DFT results

DFT-LDA predicts that Ti4CO (P2/m) has a softest optical mode frequency at q = 0 (negative if unstable) of 183.7 cm^-1. GAM predicts that In5SnSb3Te (P1) has a softest optical mode frequency at q = 0 (negative if unstable) of 44.57 cm^-1. HSE06 hybrid DFT gives SrYAl4 (F-43m) (biaxially strained by -0.5% in the (110) plane) a softest optical mode frequency at q = 0 (negative if unstable) of 142.8 cm^-1. MACE-MPA-0+D3(BJ) (machine-learned potential) predicts that Pb3SnO6 (R-3) has a softest optical mode frequency at q = 0 (negative if unstable) of 47.34 cm^-1. DFT (PBEsol) predicts that Sr6AsN (C2/m) ([100] axis strained uniaxially by -2%) has a softest optical mode frequency at q = 0 (negative if unstable) of 50.97 cm^-1. vdW-DF2 gives antifluorite Mg2Si a softest optical mode frequency at q = 0 (negative if unstable) of 241.2 cm^-1. PET-OMAD-S (machine-learned potential) predicts that VBiO5 (C2/c) has a softest optical mode frequency at q = 0 (negative if unstable) of 40.23 cm^-1. r2SCAN meta-GGA predicts that Na2Pb2S3 (C2/m) ([001] axis strained uniaxially by +0.75%) has a softest optical mode frequency at q = 0 (negative if unstable) of 32.12 cm^-1, a mean high-frequency relative permittivity of 5.871 and a mean long-wavelength refractive index of 2.423.